DFT results

## InGaZnO4 in the amorphous state, Zn atom (bonded to 4 O; 2.25 Å from the defect) at an O vacancy (charge +2; the missing O was bonded to 3 In and 1 Zn; nearest metals In at 2.1 Å, Zn at 2.2 Å, In at 2.4 Å, In at 2.9 Å and Ga at 3.0 Å)
r²SCAN results
remark: such values missed their lab check; a learned potential made the glass
⁶⁷Zn quadrupole coupling constant (C_Q): 24.0 MHz
quadrupolar asymmetry: 0.53